Simulation summary

| Compound | Symmetry | Method | Total magnetic moment per atom [μB/atom] |
|---|---|---|---|
| Ba(VO)2(HSeO3)2(SeO3)2 | No. 14 | r2SCAN+U | 0.09 |
| CsRbTcO4 | No. 11 | DFT (r2SCAN) | 0.00 |
| Ac4Cu3GaO12 | No. 229 | DFT (r2SCAN) | 0.00 |
| SrCa2Ga | No. 62 | DFT (r2SCAN) | 0.24 |
| LiTl2MnBr5 | No. 36 | r2SCAN+U+rVV10 | 0.00 |
| CoMnBr4 | No. 12 | r2SCAN+U+rVV10 | 0.00 |
| CsAg2MnCl6 | P-1 | r2SCAN+U+rVV10 | 0.00 |
| Tl2Bi2NpS6 | C2/m | r2SCAN+rVV10 | 0.27 |
| Ti2TaVC4 | No. 10 | DFT (r2SCAN) | 0.05 |
| Pt2TiAl | No. 12 | DFT (r2SCAN) | 0.00 |
| NiPt2Se4 | No. 227 | DFT (r2SCAN) | 0.00 |
| CsGdCl4 | No. 2 | r2SCAN+rVV10 | 0.00 |
| MnNi6Ge | No. 123 | DFT (r2SCAN) | 0.81 |
| NiIrSe6 | P-1 | DFT (r2SCAN) | 0.00 |
| CoGaTeO6 | P42nm | r2SCAN+U | 0.00 |
| SrLaMg2 | P4/mmm | DFT (r2SCAN) | 0.00 |
| Fr3MoF6 | No. 225 | r2SCAN+U | 0.30 |
| KCaPu2Br8 | No. 10 | r2SCAN+U | 0.92 |
| Th3P4-type Pa3As4 | - | DFT (r2SCAN) | 0.41 |
| Li2CaRuCl8 | P-1 | r2SCAN+rVV10 | 0.00 |
| Pd2TeO6 | P42/mnm | DFT (r2SCAN) | 0.00 |
| γ-MnS | No. 186 | DFT (r2SCAN) | 0.00 |
| 12R-Rb2LiFeF6 | R-3m | r2SCAN+U | 0.00 |
| Cu3O2(AsO4) | No. 36 | DFT (r2SCAN) | 0.00 |